Computed values

crystal; symmetry; method; atomic volume [A^3/atom]
rubidium cerium scandium selenide Rb₂CeSc₂Se₆; C2/m, no. 12; r2SCAN+rVV10; 30.5